DFT results

Calculations on the etch step (*Ge)SiCl3 → *GeCl + SiCl2(g) (SiCl2 leaving; once the site has reacted with 2 Cl2) on Cl/Si0.5Ge0.5(100)-(2×1) at a coverage of one Cl on each dimer atom (at the Si that starts bonded to Cl at 2.07, Cl at 2.07, Cl at 2.08, Cl at 2.69 and Ge at 2.55 Å, whose 2.07 Å bond breaks, whose 2.55 Å bond breaks, 1.22 nm² cell) with HSE06-D3(BJ)//r2SCAN+rVV10 with a ωB97M-V cluster correction (remark: r2SCAN+rVV10 missed its lab check on barriers; includes the strain of a crowded layer; one random arrangement of the alloy; other bonds change too) yield an overall barrier (largest rise from any state to a later one, desorption included) of 1.20 eV.
With RPBE, we obtain for a single Mo adatom on Co(0001) with a quarter monolayer of C (remark: the added element's arrangement is assumed) a distance to the nearest C atom (at the easiest hop's saddle) of 1.89 Å, a height above the clean surface's outermost atom (at the easiest hop's saddle) of 0.88 Å, a Bader charge (at the easiest hop's saddle) of 0.70 e and a magnitude of its Hirshfeld spin moment (at the easiest hop's saddle) of 0.06 μB.
With r2SCAN+rVV10, we obtain for monoclinic (P21/c) HfO2 with Be on 3.12% of the cation sites and compensating vacancies on 1.56% of the O sites (stress-free, one quasi-random Hf31BeO63 cell) (remark: not checked against measurements) an energy relative to the polar Pca21 phase of -49.3 meV per formula unit.
With transition-state theory with Eckart tunneling on PBE0-D3(BJ)//ωB97X-D3(BJ), we obtain for the gas-phase reaction HF + SiH(NH2)3 → H2 + SiF(NH2)3 (second reactant: a molecular model of a hydride on nitride; surface modeled: silicon nitride) (remark: not checked against measurements) a log10 of the rate constant in cm³ molecule⁻¹ s⁻¹ (100 °C, high-pressure limit) of -24.3, a log10 of the rate constant in cm³ molecule⁻¹ s⁻¹ (200 °C, high-pressure limit) of -22.1, a log10 of the rate constant in cm³ molecule⁻¹ s⁻¹ (300 °C, high-pressure limit) of -20.7 and a log10 of the rate constant in cm³ molecule⁻¹ s⁻¹ (400 °C, high-pressure limit) of -19.6.
Calculations on a Co atom (in C5H5Co; bonded to 5 C, and to 4 Mo of the surface) of the adsorbed product of the step Co(C5H5)(CO)* → Co(C5H5)* + CO* (earlier: CoCp(CO)2 dissociates at its bond to CO) on adsorbate-free Mo(110) (coverage 0.89 × 10¹⁴ cm⁻²) with PBEsol ΔSCF on r2SCAN+rVV10 geometries (remark: not checked against measurements; the product may have lower forms; less sure for a transition metal in a compound) yield a core-level Co 2p3/2 binding-energy shift (relative to Co bonded to 7 C in gaseous CoCp(CO)2, after adding the adsorbate-free surface's work function) of -3.03 eV.
With GGA-PBEsol, we obtain for antipolar orthorhombic (Pbca) Hf0.5Zr0.5O2 with Ti on 6.25% of the cation sites (clamped to the polar phase's (111) plane at 0% biaxial strain, in its own lowest orientation, one quasi-random Hf15Zr15Ti2O64 cell) (remark: not checked against measurements) an energy relative to the polar Pca21 film of -10.6 meV per formula unit.
Calculations on the MoCl adsorbate on the Si termination of hexagonal MoSi2(10-11) with rev-vdW-DF2 yield a shortest bond from adsorbate Mo to surface Si of 2.32 Å, a shortest bond from adsorbate Mo to surface Mo of 2.66 Å and a Mo-Cl bond length within the adsorbate of 2.27 Å.
Calculations on a shorted capacitor of polar (Pca21) Hf0.5Zr0.5O2 (111) between Ru(0001) electrodes (6 cation planes thick, ordered alloy, hcp Ru strained to fit the film, abrupt single-domain model, polarization counted from cubic fluorite, with 1/4 O added for each outermost cation at its top interface, polarized away from the top interface) with TASK on r2SCAN+rVV10 geometries (remark: the same calculation in HSE06 missed its lab check) yield an electron barrier (interface that the polarization points away from) of 2.26 eV, an electron barrier (interface that the polarization points toward) of 2.42 eV, a hole barrier (interface that the polarization points away from) of 3.05 eV and a hole barrier (interface that the polarization points toward) of 2.89 eV.
Calculations on La5Pb3P (P63/mcm) (r2SCAN structure) with r2SCAN + spin-orbit coupling (remark: its Fermi surface is small, so slight doping could change this greatly) yield a mean Fermi velocity of 1.50 ×10⁵ m/s.
With HSE06, we obtain for C on N's site in ScAl7N8 (Cm) (an ordered alloy, on the 4b site with 3 Al + 1 Sc neighbours at a mean 1.91 Å) a distance from the C atom to its nearest neighbour, Al (charge 0) of 1.94 Å and a displacement of the C atom from the lattice site (charge 0) of 0.09 Å.
Calculations on the shifted antiphase boundary (APB) on the (110) plane of cubic InP (indium(III) phosphide) (F-43m) (after in-plane rigid-body translation from the ideal structure, repeat period 30 Å) with HSE06 on r2SCAN geometries (remark: not checked against measurements; a shift away from the gap comes only from the repetition) yield a calculated band gap narrowing of 0.117 eV, a valence band edge relative to the perfect crystal's of 0.153 eV and a conduction band edge relative to the perfect crystal's of 0.036 eV.
Calculations on wurtzite AlN with 16.7% Ca and 16.7% Hf on the cation sublattice (fully relaxed, single Al32Ca8Hf8N48 SQS) with HSE06 yield a static permittivity perpendicular to c (at fixed strain) of 9.50 and a static permittivity along c (at fixed strain) of 13.32.
With HSE06 on r2SCAN+rVV10 geometries, we obtain for a freestanding (110)-oriented tetragonal HfO2 (P42/nmc) thin film with a thickness of 8 cation layers (Miller indices referred to a 3.6 × 3.6 × 5.2 Å cell, 2 H2O adsorbed per 26 Å² surface cell on each side) (remark: not checked against measurements; it may have no barrier to the lower form; sensitive to the arrangement of H; only metastable; the k-mesh can miss a band edge) an electron affinity (from the bulk band edge, mean of both faces) of 0.41 eV.
Calculations on a single Ru vacancy on Si-terminated RuSi(210) (CsCl type) (unreconstructed surface, lowest-energy termination) with RPBE (remark: the same calculation in r2SCAN missed its lab check on pure metals' adatoms; this ideal face wouldn't be stable in equilibrium) yield a migration barrier (along [001]) of 0.89 eV.
With r2SCAN ΔSCF on r2SCAN+rVV10 geometries, we obtain for a C atom (in C9H24HfN3; bonded to 3 H, C and Hf) of the adsorbed product of the step Hf(NEtMe)4 → Hf(NEtMe)3* + NEtMe* on bare β-Si3N4(0001) (coverage 0.67 per nm²) (remark: not checked against measurements; the surface is metastable, as it has a lower form; the product may have lower forms) a core-level C 1s binding-energy shift (relative to C bonded to 3 H and C in gaseous Hf(NEtMe)4) of 1.52 eV, an initial-state part of the C 1s shift (relative to C bonded to 3 H and C in gaseous Hf(NEtMe)4) of 2.92 eV and a final-state (screening) part of the C 1s shift (relative to C bonded to 3 H and C in gaseous Hf(NEtMe)4) of -1.40 eV.
Calculations on the reaction O-AlEt2* + H2O → O-AlEt(OH)* + C2H6 (co-reactant's ligand exchange; following O-H* + AlEt3 → O-AlEt2* + C2H6; the grafted Al is bonded to one O and one OH of the surface) on amorphous InGaZnO4 surface with an OH density of 6.9 nm⁻² (1.16 nm² simulation cell) with rev-vdW-DF2//r2SCAN+rVV10 (remark: r2SCAN+rVV10 missed its lab check on barriers; one patch of a glass that a learned potential made; the reference surface relaxed to a lower form) yield an activation barrier (from the adsorbed state) of 0.71 eV, a transition-state energy (relative to the separated reactants) of 0.02 eV and a reverse barrier (from the adsorbed products) of 1.03 eV.